{"compound": "yavapaiite-type BaGeP₂O₈", "system": "O-site C (CO), Wyckoff position 8j (0.02, 0.25, 0.32)", "method": "r²SCAN with HSE06 band edges", "remark": "further charges may be stable", "emission width at 300 K (hole capture at charge -1) [eV]": 0.77}
{"compound": "hexagonal zinc oxide (ZnO)", "space_group": "P6₃mc", "system": "Zn-site vacancy (VZn), Wyckoff position 2b at (1/3, 2/3, 0.83)", "method": "r²SCAN with HSE06 band edges", "remark": "further charges may be stable", "emission width at 300 K (hole capture at charge -2) [eV]": 0.32}
{"compound": "rhombohedral Ba₃AlB₃O₉", "space_group": "R3̄", "system": "Al-site Mg (MgAl), Wyckoff position 3a (0, 0, 0)", "method": "r²SCAN with HSE06 band edges", "remark": "further charges may be stable", "emission width at 300 K (electron capture at charge 0) [eV]": 0.77}
{"compound": "orthorhombic ZnMgSe₂", "space_group": "Pmc2₁", "system": "Mg-site Li (LiMg)", "method": "r²SCAN+rVV10 with HSE06 band edges", "remark": "further charges may be stable", "emission width at 300 K (electron capture at charge 0) [eV]": 0.35}
{"compound": "fergusonite YNbO4", "space_group": "C2/c", "system": "interstitial Y", "method": "r²SCAN with HSE06 band edges", "remark": "further charges may be stable", "emission width at 300 K (hole capture at charge +2) [eV]": 0.46}
{"compound": "triclinic sodium dipotassium citrate (C₆H₅K₂NaO₇)", "space_group": "P1̄", "system": "O-site N (NO), 2i site at (0.41, 0.09, 0.2)", "method": "r²SCAN+rVV10 with HSE06 band edges", "emission width at 300 K (hole capture at charge -1) [eV]": 0.69}
{"compound": "gittinsite (ZrCaSi₂O₇)", "system": "O-site N (NO), site multiplicity 2, Wyckoff letter b, coordinates 0, 0.23, 0.5", "method": "r²SCAN with HSE06 band edges", "emission width at 300 K (electron capture at charge 0) [eV]": 0.83}
{"compound": "alpha-zinc pyrovanadate", "system": "H at an interstitial site (Hᵢ)", "method": "r²SCAN with HSE06 band edges", "emission width at 300 K (hole capture at charge 0) [eV]": 0.63}
{"compound": "cubic Zn₇MgSe₈", "space_group": "F4̄3m", "system": "Mg-site Hf (HfMg)", "method": "HSE", "remark": "further charges may be stable", "emission width at 300 K (hole capture at charge +1) [eV]": 0.29}
{"compound": "tetragonal Ga₂AgAsSe₂", "space_group": "I4̄m2", "system": "Se-site vacancy (VSe)", "method": "r²SCAN+rVV10 with HSE06 band edges", "emission width at 300 K (hole capture at charge -1) [eV]": 0.24}
{"compound": "MoTe2", "space_group": "P-6m2", "system": "Mo on Te's site, site 2g at 0 0 0.24", "method": "r²SCAN+rVV10 with HSE06 band edges", "remark": "further charges may be stable", "emission width at 300 K (hole capture at charge -1) [eV]": 0.21}
{"compound": "Na2CaZrSi2O7F2", "space_group": "P21/c", "system": "Al on Si's site, site 4e at 0.35 0.62 0.83", "method": "r²SCAN with HSE06 band edges", "remark": "further charges may be stable", "emission width at 300 K (electron capture at charge 0) [eV]": 0.84}